Simulation summary

r2SCAN meta-GGA predicts that brittle cleavage parallel to the (111) crystallographic plane of FeAl in Pm-3m (cleavage between adjacent Fe and Al planes spaced 0.82 Å apart) (remark: a lower, probably false magnetic state was set aside) has a traction at a rigid opening displacement of 1.05 Å of 34.1 GPa, a traction at a rigid opening displacement of 1.4 Å of 25.6 GPa, a traction at a rigid opening displacement of 1.9 Å of 16.1 GPa, a traction at a rigid opening displacement of 2.6 Å of 7.84 GPa and a traction at a rigid opening displacement of 3.6 Å of 2.19 GPa.
r2SCAN meta-GGA gives decohesion at a (0001) layer of cobalt atoms substituting for ruthenium in Ru in P6$_3$/mmc (1 Co per 2 primitive in-plane unit cells (planar density 7.9 × 10¹⁴ cm⁻²), electrically neutral cell, fracture plane between layers initially 2.13 Å apart) a traction at a rigid opening displacement of 0.25 Å of 29.0 GPa, a traction at a rigid opening displacement of 0.45 Å of 35.4 GPa, a traction at a rigid opening displacement of 0.57 Å of 36.3 GPa, a traction at a rigid opening displacement of 0.65 Å of 35.8 GPa, a traction at a rigid opening displacement of 0.9 Å of 31.8 GPa and a traction at a rigid opening displacement of 1.4 Å of 19.3 GPa.
r2SCAN meta-GGA gives decohesion at a (100) layer of iron atoms substituting for titanium in TiN in Fm-3m (2.79 Fe/nm² (1 per 4 in-plane primitive cells), charge-neutral cell, cleaved between planes 2.12 Å apart, Ti and N in the outermost layer of both faces) a traction at a rigid opening displacement of 0.25 Å of 28.6 GPa, a traction at a rigid opening displacement of 0.38 Å of 30.9 GPa, a traction at a rigid opening displacement of 0.45 Å of 30.6 GPa, a traction at a rigid opening displacement of 0.65 Å of 26.5 GPa, a traction at a rigid opening displacement of 0.9 Å of 19.3 GPa and a traction at a rigid opening displacement of 1.4 Å of 8.16 GPa.
r2SCAN meta-GGA gives cleavage on the (11-20) plane of ZrB2 in P6/mmm (AlB2-type structure, cut between atomic planes 1.58 Å apart, with Zr and B outermost on both sides) a traction at a rigid opening displacement of 0.15 Å of 29.5 GPa, a traction at a rigid opening displacement of 0.3 Å of 46.3 GPa, a traction at a rigid opening displacement of 0.45 Å of 54.3 GPa, a traction at a rigid opening displacement of 0.6 Å of 56.3 GPa, a traction at a rigid opening displacement of 0.8 Å of 53.5 GPa and a traction at a rigid opening displacement of 1.05 Å of 43.3 GPa.
r2SCAN meta-GGA predicts that decohesion at a (100) layer of indium atoms substituting for copper in Cu in Fm-3m (1 In per 4 primitive in-plane unit cells (planar density 3.92 × 10¹⁴ cm⁻²), electrically neutral cell, fracture plane between layers initially 1.79 Å apart) has a traction at a rigid opening displacement of 2.2 Å of 3.92 GPa.
r2SCAN meta-GGA gives brittle cleavage parallel to the (10-11) crystallographic plane of TiB$_2$ in P6/mmm (AlB$_2$ type structure, separation across a 1.36 Å gap, B/B terminations) a traction at a rigid opening displacement of 0.15 Å of 32.7 GPa, a traction at a rigid opening displacement of 0.3 Å of 49.4 GPa, a traction at a rigid opening displacement of 0.45 Å of 55.7 GPa, a traction at a rigid opening displacement of 0.52 Å of 56.3 GPa, a traction at a rigid opening displacement of 0.6 Å of 55.6 GPa and a traction at a rigid opening displacement of 0.8 Å of 50.0 GPa.
r2SCAN meta-GGA predicts that brittle cleavage parallel to the (100) crystallographic plane of Pb in Fm-3m (fracture between adjacent planes of atoms initially 2.50 Å apart) has a traction at a rigid opening displacement of 0.15 Å of 1.98 GPa, a traction at a rigid opening displacement of 0.3 Å of 3.22 GPa, a traction at a rigid opening displacement of 0.45 Å of 3.98 GPa, a traction at a rigid opening displacement of 0.6 Å of 4.33 GPa, a traction at a rigid opening displacement of 0.72 Å of 4.41 GPa and a traction at a rigid opening displacement of 0.8 Å of 4.37 GPa.
r2SCAN meta-GGA predicts that brittle cleavage parallel to the (0001) crystallographic plane of CrSi$_2$ in P6$_2$22 (C40, Cr–Si/Cr–Si cleavage, interplanar distance 2.10 Å at the cut) has a traction at a rigid opening displacement of 0.15 Å of 22.8 GPa, a traction at a rigid opening displacement of 0.3 Å of 34.0 GPa, a traction at a rigid opening displacement of 0.45 Å of 37.4 GPa, a traction at a rigid opening displacement of 0.6 Å of 35.9 GPa, a traction at a rigid opening displacement of 0.8 Å of 29.3 GPa and a traction at a rigid opening displacement of 1.05 Å of 19.5 GPa.
r2SCAN meta-GGA gives cleavage through a sheet of Pd on Co sites in the (111) plane of CoSi2 in Fm-3m (fluorite-type structure, 2.05 Pd per nm² or 1 per 4 primitive cells of the plane, neutral cell, cut between atomic planes 1.53 Å apart, with Si outermost on both sides) a traction at a rigid opening displacement of 0.25 Å of 25.8 GPa, a traction at a rigid opening displacement of 0.45 Å of 28.8 GPa, a traction at a rigid opening displacement of 0.65 Å of 26.5 GPa, a traction at a rigid opening displacement of 0.9 Å of 20.9 GPa, a traction at a rigid opening displacement of 1.4 Å of 8.38 GPa and a traction at a rigid opening displacement of 2.2 Å of 1.85 GPa.
r2SCAN meta-GGA gives brittle cleavage parallel to the (10-14) crystallographic plane of Al$_2$O$_3$ in R-3c (corundum-type structure, a cut that shares one atomic plane's atoms between the two sides, with O outermost on both sides) (remark: this cut was chosen for its relaxed work, and a flat one may break fewer bonds) a traction at a rigid opening displacement of 1.05 Å of 33.2 GPa, a traction at a rigid opening displacement of 1.4 Å of 23.5 GPa, a traction at a rigid opening displacement of 1.9 Å of 13.6 GPa, a traction at a rigid opening displacement of 2.6 Å of 5.70 GPa and a traction at a rigid opening displacement of 3.6 Å of 1.45 GPa.
r2SCAN meta-GGA gives cleavage on the (110) plane of CuPd in Pm-3m (cut between atomic planes 2.11 Å apart, with Cu and Pd outermost on both sides) a traction at a rigid opening displacement of 1.05 Å of 16.6 GPa, a traction at a rigid opening displacement of 1.4 Å of 11.4 GPa, a traction at a rigid opening displacement of 1.9 Å of 5.87 GPa, a traction at a rigid opening displacement of 2.6 Å of 2.14 GPa and a traction at a rigid opening displacement of 3.6 Å of 0.46 GPa.
r2SCAN meta-GGA gives brittle cleavage parallel to the (001) crystallographic plane of NbAs in I4$_1$md (isostructural with NbAs, split between atomic planes initially 1.97 Å apart, exposing Nb on one face and As on the opposite face) (remark: r2SCAN probably overstates the clean faces' magnetism) a traction at a rigid opening displacement of 1.4 Å of 14.5 GPa, a traction at a rigid opening displacement of 1.9 Å of 7.45 GPa, a traction at a rigid opening displacement of 2.6 Å of 2.59 GPa and a traction at a rigid opening displacement of 3.6 Å of 0.64 GPa.